Calculated properties

scheelite-type WPbO4 [I4_1/a], (001)-oriented surface, 11.6 Å film; RPBE; ionization energy: 6.7 eV
SnGe3 [R3m], (11-20)-oriented surface, 6.4 Å film, hydrogen-capped; PBEsol; E_vac − E_CBM: 3.7 eV
TaHf3SSe7 [Cm], 2D sheet, 2 layers; PBE+D3(BJ); theoretical bandgap: 0.0 eV
Al4In2P3As3 [Cm], Si on the P site (next to 1 Al and 3 In), 11.1% Si; AM05; theoretical largest eigenvalue gap in the neighborhood of the Fermi level: 1.181 eV; theoretical energy gap between occupied and unoccupied states: 0.000 eV
rock salt ScN [Fm-3m], (001)-oriented surface, 20.3 Å film; LDA; WF: 3.9 eV
In4PAs2Sb [Pm], neutral Sb-on-In antisite defect (next to 1 As, 1 P and 2 Sb), 32-atom cell; PBE+D3; theoretical energy gap between occupied and unoccupied states: 0.000 eV
B1 CaS; vdW-DF-cx; theoretical bandgap: 2.3 eV; vs experiment: band gap = 4.41 eV
MoW [Cmmm], (010)-oriented surface, 4.5 Å film; PBE; average nearest-neighbour interatomic distance: 2.582 Å; film thickness t from the outermost nuclear positions: 2.114 Å; closest atom–atom distance: 2.529 Å
WHfCN [P3m1], B on the C site, 1 in 9; PET-MAD-S 1.6 (machine-learned potential); ΔE_sub: 0.8 eV
ZnCdTe2 [P3m1], (11-20)-oriented surface, 13.3 Å film; r2SCAN; E_vac − E_CBM: 3.6 eV
Mg2GeHfO6 [R3], neutral vacant Mg site (site 2 of 2), 40-atom cell; LDA; total spin magnetic moment of the cell: 2 μ_B; highest spin moment of any atom: 0.247 μ_B
MoWTeSSe2 [Pm]; PET-OMAD-S+D3(BJ) (machine-learned potential); bulk modulus K: 73 GPa